Q: What does DFT (PBEsol) give for TaMoS₃Te [P3m1, No. 156] (remark: doubtful)?
A: The DOS within ~0.4 eV of EF is 0.382 states/eV per atom.

Q: What does DFT (PBE) give for GeSi3C3Sn [Cm]?
A: The unit cell dimension a is 11.12 Å, the cell parameter along the b axis is 3.343 Å, the length of lattice vector c is 6.119 Å and the angle between the a and c axes of the conventional cell is 99.22 °.

Task: estimate the DFT-LDA result for the (001) face of HfWO₄ [P2₁/c, No. 14] (slab thickness = 5.1 Å).
Answer: mean NN distance 1.912 Å, z_max − z_min of the slab's atomic positions 4.233 Å and shortest nearest-neighbor distance 1.832 Å

Task: estimate the DFT (PBEsol) result for HfNb₃O₈ [Pmmm, No. 47].
Answer: crystallographic density Dx 6.822 g/cm³, mean NN distance 2.026 Å, unit cell dimension a 3.004 Å, cell parameter along the b axis 6.851 Å, length of lattice vector c 6.922 Å and mean separation ⟨d⟩ between niobium and its 6 closest neighbors 2.050 Å

Task: estimate the rVV10 result for a nanosheet of Hf₂S₃Se [Cm, No. 8] (number of layers: 1).
Answer: E_vac − E_VBM 6.15 eV

Task: estimate the PET-MAD-S 1.6 (machine-learned potential) result for YSc₄AlN₆ [C2/m, No. 12].
Answer: enthalpy of formation -1.95 eV per atom

Task: estimate the r2SCAN meta-GGA result for the (001) face of zirconium titanate [P2/c, No. 13] (slab thickness = 5.1 Å).
Answer: E_vac − E_VBM 6.41 eV

Task: estimate the r2SCAN meta-GGA result for the (010) face of B₄N₃P [Cm, No. 8] (slab thickness = 5.5 Å) (remark: doubtful: the cells may differ in a second way, such as a distortion that only some of them made, so their differences needn't come from the stated change).
Answer: conduction band minimum below the vacuum level 2.77 eV